Computed values

PBEsol run on FeCoPt₄Ni₂ (space group Pmmm, #47), 2 + 2 superlattice finished: density of states within about 0.4 eV of the Fermi level = 1.168 states/eV per atom, spin polarisation near the Fermi level = -33.78 %, largest spin moment on one atom = 2.976 μB
PBE run on PdCuSn₂ (space group Pmma, #51) finished: density of states within about 0.4 eV of the Fermi level = 0.396 states/eV per atom
r2SCAN run on TaAgS2 (space group P63mc) finished: density of states within about 0.4 eV of the Fermi level = 0.134 states/eV per atom
r2SCAN run on AgCu₃Ni₂AlSn (space group Pmm2, #25), 2 + 2 superlattice finished: density of states within about 0.4 eV of the Fermi level = 0.431 states/eV per atom
r2SCAN run on SnPbCSi (space group Pmm2), 3 + 3 superlattice finished: density of states within about 0.4 eV of the Fermi level = 0.162 states/eV per atom
PBEsol run on InAlPSb (space group P3m1, #156) finished: density of states within about 0.4 eV of the Fermi level = 0.131 states/eV per atom
PBEsol run on ZrIr2 (space group Fd-3m) finished: density of states within about 0.4 eV of the Fermi level = 0.932 states/eV per atom
PBEsol run on Y₂Au₂SnGe (space group P3m1, #156), 1 + 1 superlattice (remark: doubtful) finished: density of states within about 0.4 eV of the Fermi level = 0.186 states/eV per atom